Computed values

BaPrBi [I4/mmm] | DFT (r2SCAN) | crystal density: 6.77 g/cm3 | energy above the convex hull of competing phases: 27 meV/atom | N(E_F): 0.84 per eV per atom
AgZn2InSe4 [Pmn2_1] | r²SCAN+rVV10 | crystal density: 5.58 g/cm3 | energy above the convex hull of competing phases: 13 meV/atom | cohesive energy: 3.15 eV/atom
HgIn4Te3 [P-43m] | HSEsol | crystal density: 5.86 g/cm3 | energy above the convex hull of competing phases: 118 meV/atom
Mg7Sn4 [Immm] | r²SCAN+rVV10 | crystal density: 3.96 g/cm3 | energy above the convex hull of competing phases: 148 meV/atom | cohesive energy: 2.52 eV/atom | N(E_F): 0.22 per eV per atom
Li2VF4 [Imma] | DFT (r2SCAN) | crystal density: 3.18 g/cm3 | energy above the convex hull of competing phases: 23 meV/atom | cohesive energy: 4.70 eV/atom
TiS2 [Pnma] | DFT (r2SCAN) | crystal density: 3.85 g/cm3 | energy above the convex hull of competing phases: 324 meV/atom | cohesive energy: 4.70 eV/atom; vs experimental value: TiS2 (CdI2 type, P-3m1): density 3.242 g/cm³ (single crystal, measured density), cohesive energy 326.2 kcal/mol, or 4.715 eV per atom
CaAg2Ga [Pnma] | DFT (r2SCAN) | crystal density: 6.52 g/cm3 | energy above the convex hull of competing phases: 20 meV/atom | cohesive energy: 2.99 eV/atom | N(E_F): 0.31 per eV per atom
Fe2Al4O9 [P-3c1] | r²SCAN+U | crystal density: 4.43 g/cm3
Sc4Co3Al16 [P4/mmm] | DFT (r2SCAN) | crystal density: 3.52 g/cm3 | energy above the convex hull of competing phases: 32 meV/atom | cohesive energy: 4.29 eV/atom | N(E_F): 0.24 per eV per atom
HfTiZnN [Cmcm] | DFT (r2SCAN) | crystal density: 9.32 g/cm3 | energy above the convex hull of competing phases: -14 meV/atom | cohesive energy: 5.53 eV/atom | N(E_F): 0.44 per eV per atom
rock-salt YBi [Fm-3m] | r²SCAN+rVV10 | crystal density: 7.94 g/cm3 | energy above the convex hull of competing phases: -265 meV/atom | cohesive energy: 4.59 eV/atom | N(E_F): 0.11 per eV per atom
Ta3Se [P4/nmm] | rev-vdW-DF2 | crystal density: 13.80 g/cm3 | energy above the convex hull of competing phases: -6 meV/atom | N(E_F): 0.68 per eV per atom
K2NiO2 [I4/mmm] | r²SCAN+U | crystal density: 2.85 g/cm3 | energy above the convex hull of competing phases: -27 meV/atom
PaN [Fm-3m] | r²SCAN+rVV10 | crystal density: 13.56 g/cm3 | energy above the convex hull of competing phases: -194 meV/atom | cohesive energy: 7.68 eV/atom | N(E_F): 0.54 per eV per atom
ordered ScSe0.2S0.8 [R-3m] | DFT (r2SCAN) | crystal density: 3.94 g/cm3 | energy above the convex hull of competing phases: 33 meV/atom | cohesive energy: 5.50 eV/atom | N(E_F): 0.59 per eV per atom
ordered Sc2Se0.5S2.5 [C2/m] | DFT (r2SCAN) | crystal density: 3.14 g/cm3 | energy above the convex hull of competing phases: 95 meV/atom | cohesive energy: 5.39 eV/atom